Simulation summary

- Cu$_{2}$SO$_{3}$ (P2$_{1}$/c, #14), +1.6% (010) biaxial strain: HSE strong optical absorption onset E$_{onset}$ at 10 μm⁻¹ 3.827 eV, optical reflectivity at a wavelength of 589 nm 13.35 %, RI at 589 nm 2.152, imaginary refractive index (589 nm) 0.000, RI at 193 nm 1.948, imaginary refractive index (193 nm) 0.920
- Mg$_{2}$Zn$_{2}$SSe$_{3}$ (P-42$_{1}$m, #113): MS-B86bl strong optical absorption onset E$_{onset}$ at 10 μm⁻¹ 3.555 eV, optical reflectivity at a wavelength of 589 nm 18.31 %, RI at 589 nm 2.496, imaginary refractive index (589 nm) 0.000, RI at 193 nm 2.198, imaginary refractive index (193 nm) 1.820
- Ag$_{2}$Li$_{2}$TiS$_{4}$ (I-42m, #121), uniaxially strained by -2% along [001]: r²SCAN strong optical absorption onset E$_{onset}$ at 10 μm⁻¹ 2.514 eV, optical reflectivity at a wavelength of 589 nm 25.00 %, RI at 589 nm 3.000, imaginary refractive index (589 nm) 0.014, RI at 193 nm 1.978, imaginary refractive index (193 nm) 0.915
- Al$_{4}$GeO$_{4}$ (Cmc2$_{1}$, #36): TASK strong optical absorption onset E$_{onset}$ at 10 μm⁻¹ 5.291 eV, optical reflectivity at a wavelength of 589 nm 9.323 %, RI at 589 nm 1.879, imaginary refractive index (589 nm) 0.000, RI at 193 nm 2.631, imaginary refractive index (193 nm) 1.276
- 3R beta-CuCNS: r²SCAN strong optical absorption onset E$_{onset}$ at 10 μm⁻¹ 3.502 eV, optical reflectivity at a wavelength of 589 nm 17.41 %, RI at 589 nm 2.432, imaginary refractive index (589 nm) 0.000, RI at 193 nm 1.503, imaginary refractive index (193 nm) 0.630
- K2SrPbGe2O7 (P3): HSE strong optical absorption onset E$_{onset}$ at 10 μm⁻¹ 5.018 eV, optical reflectivity at a wavelength of 589 nm 7.836 %, RI at 589 nm 1.778, imaginary refractive index (589 nm) 0.000, RI at 193 nm 1.919, imaginary refractive index (193 nm) 0.748
- KNaZnCdSbAs (P3m1, #156): GW (G0W0@HSE06) strong optical absorption onset E$_{onset}$ at 10 μm⁻¹ 1.804 eV, optical reflectivity at a wavelength of 589 nm 29.69 %, RI at 589 nm 3.275, imaginary refractive index (589 nm) 0.598, RI at 193 nm 1.138, imaginary refractive index (193 nm) 1.491
- CsSrBi (P4/nmm, #129), 1 GPa: HSEsol strong optical absorption onset E$_{onset}$ at 10 μm⁻¹ 2.144 eV, optical reflectivity at a wavelength of 589 nm 29.93 %, RI at 589 nm 3.359, imaginary refractive index (589 nm) 0.419, RI at 193 nm 0.993, imaginary refractive index (193 nm) 1.095
- ScCuO$_{3}$ (Pbcm, #57): HSE strong optical absorption onset E$_{onset}$ at 10 μm⁻¹ 2.913 eV, optical reflectivity at a wavelength of 589 nm 23.34 %, RI at 589 nm 2.869, imaginary refractive index (589 nm) 0.000, RI at 193 nm 2.177, imaginary refractive index (193 nm) 0.630
- GeZrO$_{3}$ (P4mm, #99): GGA-PBEsol strong optical absorption onset E$_{onset}$ at 10 μm⁻¹ 3.257 eV, optical reflectivity at a wavelength of 589 nm 22.08 %, RI at 589 nm 2.773, imaginary refractive index (589 nm) 0.004, RI at 193 nm 2.187, imaginary refractive index (193 nm) 1.819
- SeO$_{2}$ (Pmc2$_{1}$, #26), -1.5% (100) biaxial strain: rev-vdW-DF2 (remark: doubtful: it relaxed to a cell whose proportions differ from the given one's by over 8%) strong optical absorption onset E$_{onset}$ at 10 μm⁻¹ 3.790 eV, optical reflectivity at a wavelength of 589 nm 17.04 %, RI at 589 nm 2.406, imaginary refractive index (589 nm) 0.000, RI at 193 nm 1.820, imaginary refractive index (193 nm) 1.596 [expt.: unstrained SeO2 (P42/mbc): refractive index 1.76 (at 589 nm)]
- SiGeO4 (I-4): r²SCAN strong optical absorption onset E$_{onset}$ at 10 μm⁻¹ 6.594 eV, optical reflectivity at a wavelength of 589 nm 4.754 %, RI at 589 nm 1.558, imaginary refractive index (589 nm) 0.000, RI at 193 nm 1.913
- TaVP$_{2}$O$_{10}$ (P4mm, #99), 4 GPa: DD-RSH-CAM strong optical absorption onset E$_{onset}$ at 10 μm⁻¹ 4.904 eV, optical reflectivity at a wavelength of 589 nm 10.10 %, RI at 589 nm 1.932, imaginary refractive index (589 nm) 0.000, RI at 193 nm 2.200, imaginary refractive index (193 nm) 0.770
- K3Ag3SbAs (R3m), at 4.5 GPa: HSE strong optical absorption onset E$_{onset}$ at 10 μm⁻¹ 2.190 eV, optical reflectivity at a wavelength of 589 nm 31.41 %, RI at 589 nm 3.509, imaginary refractive index (589 nm) 0.367, RI at 193 nm 1.205, imaginary refractive index (193 nm) 1.479
- Rb$_{2}$GeBr$_{3}$Cl$_{2}$I (P1, #1), Cm site ordering, fraction of unlike pairs = 40%: GGA-PBEsol strong optical absorption onset E$_{onset}$ at 10 μm⁻¹ 4.711 eV, optical reflectivity at a wavelength of 589 nm 12.77 %, RI at 589 nm 2.048, imaginary refractive index (589 nm) 0.318, RI at 193 nm 2.153, imaginary refractive index (193 nm) 0.968
- Au$_{2}$MgSiS$_{3}$Se (Cm, #8): HSE strong optical absorption onset E$_{onset}$ at 10 μm⁻¹ 3.227 eV, optical reflectivity at a wavelength of 589 nm 20.38 %, RI at 589 nm 2.646, imaginary refractive index (589 nm) 0.000, RI at 193 nm 2.231, imaginary refractive index (193 nm) 1.457